[r²SCAN] orthorhombic CuPd3Ca3 [Cmcm]: real permittivity ε′ at 633 nm = -4.2, imaginary dielectric function ε2(633 nm) = 12
[r²SCAN] tetragonal Pd15HfMg4 [P4/mmm]: real permittivity ε′ at 633 nm = 2.2, imaginary dielectric function ε2(633 nm) = 20
[r²SCAN] CrSn2 [Fddd]: real permittivity ε′ at 633 nm = -4.9, imaginary dielectric function ε2(633 nm) = 28
[r²SCAN] cubic Al2NiNb3N [Fd-3m]: real permittivity ε′ at 633 nm = 0.34, imaginary dielectric function ε2(633 nm) = 21